Simulation summary

With r²SCAN ΔSCF on r²SCAN+rVV10 geometries, we obtain for a surface Al atom (bonded to 4 O, and to N of the adsorbate; 1.7 Å below the adsorbate-free surface's top heavy atom) beside intact adsorbed SiMe3(NMe2) on a-Al2O3 with OH coverage of 7.2 nm⁻² (coverage 0.90 per nm²) (remark: its lab check passed, but had no case like this; one small patch, and a learned potential made the glass; the surface is metastable, as it has a lower form; its calibration, in a metal, may not carry over) a core-level Al 2p3/2 binding energy (from the vacuum level of the adsorbate-free surface, calibrated to one measured line) of 79.91 eV.

With r²SCAN ΔSCF on r²SCAN+rVV10 geometries, we obtain for a surface Al atom (bonded to 6 Ru and 4 Al, and to As of the adsorbate; level with the adsorbate-free surface's top heavy atom) beside reacted AsH3 (split into AsH (on Al and Ru) and 2 × H (on Ru)) on clean RuAl(110) slab (coverage 1.00 per nm²) (remark: its lab check passed, but had no case like this; its calibration, in a metal, may not carry over; other products may be lower) a core-level Al 2p3/2 binding energy (from the Fermi level, calibrated to one measured line) of 72.04 eV.